rev-vdW-DF2 predicts that the reaction CO* → C* + O* on Mo(110) precovered with 6.2 I per nm² (1.12 nm² cell) (remark: not checked against measurements) has a reaction energy E_rxn, non-interacting separate adsorbates of -1.32 eV.